First-principles data

Compound, Symmetry, System, Functional, Remark, Result
NbN, P-6m2, Ni on N's site, r²SCAN, not checked against measurements, solution energy (against bulk Ni and N2) 7.53 eV
Cl diffusion along the Σ5 (210)[001] symmetric tilt grain boundary in fcc Ir, -, -, RPBE, the same calculation in r2SCAN missed its lab check, "activation energy including any defect formation (along [001]) 2.02 eV; activation energy including any defect formation (along [1-20]) 2.46 eV; activation energy in the easiest direction minus the bulk's -0.96 eV; activation energy in the easiest direction minus the bulk's, plus the segregation energy -2.96 eV"
otherwise H-saturated Ge(001)(2×1), -, "reaction SiH2CH3* + H* → SiH2* + CH4(g) (elimination from an adsorbed fragment; the group's CH3 leaves with the other site's H) at the two atoms of one dimer (Ge-SiH2CH3 and Ge-H), in-plane supercell area 2.56 nm²", r2SCAN+rVV10, not checked against measurements; the path's product lies well above the lowest, "reaction energy (to the separated products) 1.62 eV; reaction energy (to the adsorbed products, before desorption) 1.50 eV; desorption energy of the gaseous product 0.11 eV"
"bare CoSi2(111), ending in a Si-Co-Si trilayer", -, "ordered monolayer of the phosphonic acid C18H39O3P (R-PO(OH)2 → RPO3H* + ½ H2, R = octadecyl), coverage 4.1 molecules nm⁻², 2 per surface cell", optB88-vdW on rev-vdW-DF2 geometries, not checked against measurements; noisy by about 0.05 eV, work function of the uncoated surface 5.32 eV
H interstitial in amorphous In-W-Zn-O (In:W:Zn = 3:1:2), -, realization no. 4 of the 155-atom cell, HSE06 (relaxed in HSE06) + transition-state theory with r2SCAN prefactors, "a learned potential made the glass; the activation energy is too high, to judge by measurements on In-Ga-Zn oxides", "activation energy of the defect's diffusivity (charge +1, 100 to 400 °C) 1.47 eV; log10 of the diffusivity's Arrhenius prefactor in cm²/s (charge +1, 100 to 400 °C) -2.3"
fcc Ni, -, "migration of the Ti_Ni–V_Ni pair, path: the lowest for long-range travel", GGA-PBEsol, the same calculation in RPBE missed its lab check, migration volume (positive if pressure raises the barrier) 1.8 Å³; slope of the migration barrier with tensile biaxial strain in the (111) plane (minimum over orientations) -43 meV/%; slope of the migration barrier with tensile biaxial strain in the (111) plane (maximum over orientations) -29 meV/%; slope of the migration barrier with tensile strain under uniaxial stress along [100] (minimum over orientations) -91 meV/%; slope of the migration barrier with tensile strain under uniaxial stress along [100] (maximum over orientations) 51 meV/%
a-InGaO (In:Ga = 1:1), -, "O atom (bonded to 2 In and 2 Ga; 3.90 Å from the defect) at an O vacancy holding two H (charge +2; as one H on metal and a hydroxyl; the missing O was bonded to 2 In and 1 Ga; nearest metals Ga at 1.8 Å, In at 2.3 Å, In at 2.9 Å, In at 3.7 Å and Ga at 3.7 Å)", HSE06 on r2SCAN geometries, such values missed their lab check; a learned potential made the glass, quadrupole coupling C_Q of ¹⁷O -2.81 MHz
hexagonal TaB2, P6/mmm, rhenium interstitial, optB86b-vdW on r2SCAN geometries, not checked against measurements; it pushes an atom of B off its site, solution energy (against bulk Re) 8.21 eV
CH3OH* to CH3* + OH* conversion on an acac-precovered Ru(10-15) surface (1.8 acac per nm²), -, "1.69 nm² cell, acac: acetylacetonate", harmonic transition-state theory on r2SCAN+rVV10//rev-vdW-DF2, "the same calculation in rev-vdW-DF2 missed its lab check on clean surfaces' barriers; the barrier may be too high, as the path starts above the reactants' lowest state", "log10 of the forward rate constant in s⁻¹ (200 °C) -8.3; log10 of the forward rate constant in s⁻¹ (300 °C) -4.6; log10 of the forward rate constant in s⁻¹ (400 °C) -2.0; log10 of the backward rate constant in s⁻¹ (300 °C, per site at unit coverages) -15.8; log10 of the reaction probability per collision from the gas (300 °C, if the layer doesn't block it) -6.8"
the reaction Al(CH3)2* + Ti(CH3)Cl3* → Al(CH3)2Cl* + Ti(CH3)Cl2* on Al-terminated Al3Ti(110), -, -, harmonic transition-state theory on optB88-vdW//rev-vdW-DF2, the same calculation in rev-vdW-DF2 missed its lab check on barriers; an adsorbate has partly split; further bonds break past the saddle, "log10 of the backward rate constant in s⁻¹ (300 °C, per site at unit coverages) 11.4"
amorphous phase of In-Ga-Zn-O with 1:2:1 cation stoichiometry, -, "O atom (neighbours Ga at 1.81 Å (which has 4 O), Zn at 1.83 Å (3 O), Zn at 1.96 Å (4 O); 2.87 Å from the defect) at an O vacancy (charge +2; the missing O was bonded to 1 In, 1 Ga and 1 Zn; nearest metals Zn at 2.4 Å, Ga at 2.8 Å, In at 2.9 Å, Ga at 3.1 Å and Ga at 3.2 Å)", r²SCAN, such values missed their lab check; a learned potential made the glass, quadrupole coupling C_Q of ¹⁷O 5.61 MHz; field-gradient asymmetry η 0.28
"Cu replacing Si at the coincidence heterointerface of the tetragonal polymorph of MoSi2, (110) face, and the Ta-terminated (0001) face of WC-prototype TaN", -, "one impurity atom per 0.71 nm², near-coincidence match of 4:9 surface cells, in-plane rotation 0.1°, misfit accommodated by straining TaN 2.8% and 2.5%", RPBE, "the same calculation in r2SCAN missed its lab check; an idealized interface, with no sites tried inside the TaN; the conductor would break within itself first", Rice-Wang change in the work of separation per solute atom (negative if embrittling) (solute on the TaN fracture surface) 0.37 eV
"aqueous HF/H3O⁺ cleavage of the Ge–Ge bond in GeH(OH)2–GeH3, a cluster model for germanium", -, "3 extra explicit H2O, [preassociated etchant] = 1 M, associative mechanism", LC-ωPBE-D3(BJ)/SMD//B3LYP-D4, "this method missed its lab check; in ωB97M-V/SMD it lies below a neighboring minimum, so is no barrier from that side", "Gibbs energy of the first transition state relative to the separated reactants (Ge-F forms and 2 H transfers, 25 °C) 68.5 kJ/mol"
α-Al2O3, R-3c, "Ca on Al's site next to a vacancy of O, charge +2, spin 1/2, about C1 symmetry, nucleus: Al with 6 O at 1.83 to 1.97 Å, 1.89 Å from the atom with the most spin", HSE, the isotropic part lacks core polarization, principal ²⁷Al hyperfine value (smallest in size) -20.4 MHz; principal ²⁷Al hyperfine value (middle in size) -23.2 MHz; principal ²⁷Al hyperfine value (largest in size) -23.9 MHz
[Hg(C2H8N2)(H2O)3]²⁺ = [Hg(C2H8N2)(OH)(H2O)]⁺ + H2O + H⁺ (aqueous), -, "ligand, in any protonation state: ethylenediamine", PBE0-D3(BJ)/SMD//B3LYP-D4 with no outer waters and a literature proton hydration energy, the same calculation in ωB97M-V/SMD missed its lab check; the method's mean absolute error on like measurements is 4.1 log units, pKa at 25 °C 0.8
cubic AlRu, Pm-3m, under [210] uniaxial tensile stress, r²SCAN, -, "transverse strain (along [001], at 15% tensile strain) -3.7 %"
(0001)-oriented β-Si3N4 covered by NH2 and NH species at respective areal densities of 6.0 and 6.0 per nm², -, "etch step (*N)GeF3 + HF(g) → *NH + GeF4(g) (HF breaking the last Ge-N back bond; once the site has reacted with 2 HF; Ge in place of the reacting Si atom; the site also has a dative bond to *NH; the site also has a dative bond to *NH2), A_cell = 1.50 nm²", transition-state theory on RPBE//r2SCAN+rVV10, r2SCAN+rVV10 missed its lab check on barriers; a higher saddle may lie on the way; other bonds change too; the reference surface relaxed to a lower form, "log10 of the rate of crossing the barrier in s⁻¹ (from the gas at 1 Torr, per free site, 25 °C) -15.0; log10 of the rate of crossing the barrier in s⁻¹ (from the gas at 1 Torr, per free site, 250 °C) -7.0; log10 of the rate of crossing the barrier in s⁻¹ (from the gas at 1 Torr, per free site, 600 °C) -2.6; log10 of the rate constant of crossing the barrier in s⁻¹ (from the adsorbed state, 25 °C) -10.2; log10 of the rate constant of crossing the barrier in s⁻¹ (from the adsorbed state, 250 °C) 0.1; log10 of the rate constant of crossing the barrier in s⁻¹ (from the adsorbed state, 600 °C) 5.7"
zinc blende InAs, -, "aluminum interstitial, defects of charge +3 at 1 × 10²⁰ cm⁻³, no scattering by free electrons or holes", r2SCAN + T-matrix and Boltzmann transport, this method missed its lab check on dopants that give free carriers; the defect's scattering is probably a little low; the host's gap nearly or wholly closes in this functional, mean phonon-defect scattering rate (0.5 THz) 0.039 ns⁻¹; mean phonon-defect scattering rate (1 THz) 3.8 ns⁻¹; mean phonon-defect scattering rate (1.5 THz) 78 ns⁻¹; mean phonon-defect scattering rate (2 THz) 62 ns⁻¹
hexagonal La2O3, -, "bismuth incorporated on the lanthanum sublattice, N↑ − N↓ equivalent to 0 μB at q = 0 and 1 μB at q = -1, higher-lying local minimum at q = 0", DD-r2SCAN, one charge is never the lowest (negative U); the host also self-traps holes; such values missed their lab check, vertical emission energy if radiative (hole capture at charge -1) 2.96 eV
cubic HfN, Fm-3m, "free-standing (100) slab, 1.13 nm thick,, 5-layer slab at 300 K, current in the [011] direction", RPBE on rescaled r2SCAN geometries, not checked against measurements, ballistic conductance per width (Fermi level shifted by -0.2 eV) 13.7 G₀/nm; ballistic conductance per width (Fermi level shifted by -0.1 eV) 14.0 G₀/nm; ballistic conductance per width (Fermi level shifted by +0.1 eV) 14.0 G₀/nm; ballistic conductance per width (Fermi level shifted by +0.2 eV) 14.4 G₀/nm
MoCl4 adsorbed on Mo(321) with an Si precoverage of 5.4 nm⁻², -, slab cell with a surface area of 1.11 nm², r2SCAN+rVV10//rev-vdW-DF2, the same calculation in rev-vdW-DF2 missed its lab check on clean surfaces; it may split as it lands, adsorption energy (negative if bound) -3.73 eV
gaseous MoF6, -, name: molybdenum hexafluoride, binary-encounter-Bethe (BEB) theory on G0W0 levels//ωB97X-D3(BJ), not checked against measurements, peak total electron-impact ionization cross section 10.8 Å²; electron energy at the peak of the ionization cross section 120 eV
"MoSSe/MoSSe bilayer (AbA BcB, bottom layer Se-Mo-S, top layer S-Mo-Se, both read upward)", -, "ε_biaxial = +2%, registry given bottom first, anions in caps", optB86b-vdW, not checked against measurements, valence band maximum relative to the vacuum above -4.766 eV; conduction band minimum relative to the vacuum above -4.172 eV
additional O atom in a-Ti35Si22N43, -, "one cell, migration-limiting saddle on the easiest endless route, neighbours Si 1.70 Å, Ti 1.98 Å, Ti 2.09 Å, zero-point energy not included", r²SCAN, "not checked against measurements; a site's energy may be too low, if the glass itself settled; a cell of the glass isn't fully settled; the settled glass's own saddles weren't calculated, which makes the barrier unsure; a most stable site has a host atom moved to another place, and a lower one may have been missed; for H in metallic glasses such barriers are mostly above the measured ones; a learned potential made the glass", activation energy of diffusion 2.53 eV